Computed values

1. NiSn4 in Ccce, no. 68: DFT-r2SCAN density of states within about 0.4 eV of the Fermi level 0.406 states/eV per atom
2. Tl2PtCl4Br2 in I4/mmm, no. 139, (1 0 1) face, film thickness 17.1 Å: DFT-HSE06 ionization potential 7.4 eV